DFT (r2SCAN) gives the point defect B_i in trimolybdenum silicide (Mo3Si) (No. 223) (another low site, B next to 5 Mo and 2 Si, 1.51 Å from the nearest ideal Mo site) a B vibrational energy ħω (lowest of three modes, frozen host lattice) of 42 meV, a ħω_2 of B in the frozen host (ω1 ≤ ω2 ≤ ω3) of 59 meV and a highest B vibrational frequency ħω in the rigid-lattice approximation of 125 meV.
DFT (r2SCAN) gives interstitial B in Ni2Si (Pnma) (most stable site, B next to 5 Ni and 3 Si) a B vibrational energy ħω (lowest of three modes, frozen host lattice) of 60 meV, a ħω_2 of B in the frozen host (ω1 ≤ ω2 ≤ ω3) of 76 meV and a highest B vibrational frequency ħω in the rigid-lattice approximation of 95 meV.